interstitial H in amorphous In-Sn-O with an In/Sn atomic ratio of 9/1, 153-atom sample no. 1 by HSE06 + transition-state theory with r2SCAN prefactors (remark: a learned potential made the glass; the activation energy is too high, to judge by measurements on In-Ga-Zn oxides) -> log10 of the defect's diffusivity in cm²/s (charge +1, at 100 °C) -18.3, log10 of the defect's diffusivity in cm²/s (charge +1, at 200 °C) -14.6, log10 of the defect's diffusivity in cm²/s (charge +1, at 300 °C) -12.2, log10 of the defect's diffusivity in cm²/s (charge +1, at 400 °C) -10.5
interstitial H in amorphous InGaZnO4, 168-atom sample no. 4 by DD-PBE0 + transition-state theory with r2SCAN prefactors (remark: a learned potential made the glass; the activation energy is too high, to judge by measurements) -> log10 of the defect's diffusivity in cm²/s (charge +1, at 100 °C) -19.4, log10 of the defect's diffusivity in cm²/s (charge +1, at 200 °C) -15.5, log10 of the defect's diffusivity in cm²/s (charge +1, at 300 °C) -12.9, log10 of the defect's diffusivity in cm²/s (charge +1, at 400 °C) -11.0
an O vacancy in amorphous In-Zn oxide (In:Zn = 1:2), 156-atom sample no. 5 by HISS + transition-state theory with r2SCAN prefactors (remark: a learned potential made the glass; not checked against measurements; corrected for the glass's own relaxation) -> log10 of the defect's diffusivity in cm²/s (at 200 °C, Fermi level at the conduction band minimum, with trapping at charge 0) -18.4, log10 of the defect's diffusivity in cm²/s (at 400 °C, Fermi level at the conduction band minimum, with trapping at charge 0) -12.8
interstitial H in amorphous In-Ga-O with an In/Ga atomic ratio of 1/2, 180-atom sample no. 1 by DD-PBE0 + transition-state theory with r2SCAN prefactors (remark: a learned potential made the glass; the activation energy is too high, to judge by measurements) -> log10 of the defect's diffusivity in cm²/s (charge +1, at 100 °C) -19.2, log10 of the defect's diffusivity in cm²/s (charge +1, at 200 °C) -15.6, log10 of the defect's diffusivity in cm²/s (charge +1, at 300 °C) -13.2, log10 of the defect's diffusivity in cm²/s (charge +1, at 400 °C) -11.5